At the r2SCAN ΔSCF on r2SCAN+rVV10 geometries level, a C atom (in C12H33N4Ti; bonded to 3 H and C; one of 4 alike) of reacted Ti(NEtMe)4 (turned into C12H33N4Ti (with H from the slab, on O)) on OH-terminated α-cristobalite SiO2(101) bearing 4.9 single Si–OH groups per square nanometer (θ = 0.61 nm⁻²) (remark: not checked against measurements; other products may be lower) shows a core-level C 1s binding-energy shift (relative to C bonded to 3 H and C in gaseous Ti(NEtMe)4) of 0.12 eV, an initial-state part of the C 1s shift (relative to C bonded to 3 H and C in gaseous Ti(NEtMe)4) of 0.60 eV and a final-state (screening) part of the C 1s shift (relative to C bonded to 3 H and C in gaseous Ti(NEtMe)4) of -0.48 eV.